Q: What does r2SCAN meta-GGA give for Rb₂BaMgF₆ (P2₁/c)?
A: The formation energy is -3.54 eV per atom.

Q: What does r2SCAN+U give for U2AmO6 (P2)?
A: The formation energy is -3.59 eV per atom.

Task: estimate the r2SCAN meta-GGA result for TiFeP (P2₁/m).
Answer: formation energy -0.98 eV per atom

Q: What does r2SCAN+rVV10 give for Na₆GeI₈ (Fm3̄m)?
A: The formation energy is -1.23 eV per atom.

Q: What does r2SCAN meta-GGA give for Ba₂Pt₃Sn₄Ge (P4̄m2)?
A: The formation energy is -0.76 eV per atom.

Task: estimate the r2SCAN meta-GGA result for NiCuSn (P4₂/mmc).
Answer: formation energy -0.05 eV per atom

Q: What does r2SCAN meta-GGA give for SrNpIrO₆ (P3̄1c)?
A: The formation energy is -2.39 eV per atom.

Task: estimate the r2SCAN meta-GGA result for Sr₂Pt₃Ga₄Ge (P4̄m2).
Answer: formation energy -0.81 eV per atom

Q: What does r2SCAN meta-GGA give for MgGaAl₁₄ (Amm2)?
A: The formation energy is 0.05 eV per atom.

Task: estimate the r2SCAN meta-GGA result for Y₃MnGa₁₂ (P4/mmm).
Answer: formation energy -0.41 eV per atom

Q: What does r2SCAN meta-GGA give for La₄AgSnO (Cmcm)?
A: The formation energy is -1.21 eV per atom.

Q: What does r2SCAN meta-GGA give for CaPdBi (Pnma)?
A: The formation energy is -0.82 eV per atom.

Q: What does r2SCAN+rVV10 give for K3YBi2S6 (C2/m)?
A: The formation energy is -1.37 eV per atom.

Q: What does r2SCAN meta-GGA give for Y₂Zn₃Ga₂ (C2/m)?
A: The formation energy is -0.54 eV per atom.

Q: What does r2SCAN meta-GGA give for Ni₈Ir₂Zn (C2/m)?
A: The formation energy is -0.03 eV per atom.

Task: estimate the r2SCAN+rVV10 result for BaGdAgSe₂S (Cmcm).
Answer: formation energy -1.85 eV per atom